Calculated properties

Compound  Space group  System  Theory  Remark  Result  measured
Ni2CoZrP  Pmmn  -  r2SCAN+rVV10  the magnetic order is undecided  magnetization M 0.39 Bohr magnetons per atom  -
ScF3  P-3m1  -  DD-r2SCANH  -  smallest vertical gap relative to the band gap E_g, both from DD-r2SCANH 0.04 eV  -
Mn12RuSn3  Im-3m  -  DFT-r2SCAN  -  FM stabilisation energy against the most favourable competing order -146 meV per magnetic atom  -
Ru2P2Se  P21/c  -  r2SCAN+rVV10  -  calculated band gap 0.14 eV  -
tetragonal LiBO2  -  -  DFT-r2SCAN  -  modulus of elasticity in shear 121 GPa; Young's modulus (Y) 293 GPa  -
Ge3TaSb23Se43  P3  spin-paired calculation  r2SCAN+rVV10  -  formation energy -0.23 eV atom⁻¹  -
Fe2BaS4  Cccm  -  UppASD on a fit to orders in HSE06  -  AFM transition temperature T_N (as used in spin dynamics) 781 K; highest magnon frequency at 300 K 46.4 THz; spectral width of the highest-frequency magnon peak at 300 K 2.0 THz  -
Nb12B2N5  Cm  spin-paired calculation  DFT-r2SCAN  -  formation energy -0.96 eV atom⁻¹  -
Ta2Ti2Cu3O12  C2/m  -  r2SCAN+U  -  modulus of elasticity in shear 116 GPa; Young's modulus (Y) 299 GPa  -
ZnCo2Fe  Fm-3m  -  DFT-r2SCAN  -  bulk modulus B_0 180 GPa  -
Mg2La2Te5  R-3m  -  r2SCAN+rVV10  -  magnetization M 0.00 Bohr magnetons per atom  -
TaAlSrBaO6  F-43m  -  DFT-HSE06  -  calculated band gap 5.25 eV  -
MgYLaO4  P4/nmm  -  DFT-r2SCAN  -  crystallographic density D_x 5.71 g/cm^3; cohesive energy (E_coh) 6.46 eV atom⁻¹  -
MnAs2Te4  R-3m  -  r2SCAN+rVV10  -  cell volume per atom 28.7 A^3/atom  -
ZrO2  I4/mmm  -  DFT-r2SCAN  -  formation energy -3.58 eV atom⁻¹  ZrO2 (phase not stated): formation enthalpy = -1084.4 kJ/mol
Mn2RuP  P4/mmm  -  DFT-r2SCAN  -  magnetization M 0.00 Bohr magnetons per atom  -